DFT results

With r²SCAN+rVV10, we obtain for the (100) surface of rutile-type SiO2 (8.4-Å-thick slab) (remark: doubtful: it includes the strain energy of another functional's geometry) an E_surf of 1.68 J/m². Measurements on SiO2 (phase not stated) find a mean surface energy of 0.3 J/m².
Calculations on the (11-20) surface of wurtzite MgTe [P63mc] (11.5 Å film) with r²SCAN+D4 (remark: doubtful: it includes the strain energy of another functional's geometry) yield an E_surf of 0.42 J/m².
Calculations on the (010) surface of CdHg2ZnS4 [Cm] (8.2-Å-thick slab) with PBE+D4 (remark: doubtful: it includes the strain energy of another functional's geometry) yield an E_surf of 0.42 J/m².
Calculations on the (10-11) surface of Sn4As3 [R-3m] (10.6-Å-thick slab) with DFT (PBEsol) yield an E_surf of 0.58 J/m².
Calculations on the (100) surface of In5P4As [Imm2] (6.4-Å-thick slab) with DFT (PBE) yield an E_surf of 0.60 J/m².
With DFT (PBEsol), we obtain for the (100) surface of Si2C [Imm2] (8.1 Å film) (remark: doubtful: it includes the strain energy of another functional's geometry) an E_surf of 1.87 J/m².
Calculations on the (110) surface of chalcopyrite CuInSe2 [I-42d] (8.2 Å film) with PET-OMat-S (machine-learned potential) yield an E_surf of 0.32 J/m².
Calculations on the (010) surface of IrCo2Al [Immm] (6.1-Å-thick slab) with DFT (PBE) (remark: doubtful: it includes the strain energy of another functional's geometry) yield an E_surf of 1.88 J/m².
Calculations on the (100) surface of CaPd2As2 [I4/mmm] (4.3-Å-thick slab) with r2SCAN meta-GGA yield an E_surf of 0.80 J/m².
With DFT (PBEsol), we obtain for the (11-20) surface of ZnCdSe2 [R3m] (6.2-Å-thick slab) an E_surf of 0.37 J/m².
With MACE-MPA-0 (machine-learned potential), we obtain for the (11-20) surface of Co3Si2 [P-6m2] (3.8-Å-thick slab) an E_surf of 1.68 J/m².
Calculations on the (10-10) surface of MgZnO2 [R-3m] (5.3-Å-thick slab) with MACE-MPA-0 (machine-learned potential) yield an E_surf of 1.47 J/m².